Calculated properties

At the r²SCAN+U level, Ti3V2W(PO4)6 (space group R3) shows an elastic shear modulus of 59.3 GPa, an elastic modulus (E) of 155 GPa, a transverse contraction ratio of 0.31, a volumetric mass density of 3.70 g/cc, a bulk modulus of elasticity of 132 GPa and a Ranganathan–Ostoja-Starzewski anisotropy index of 0.18.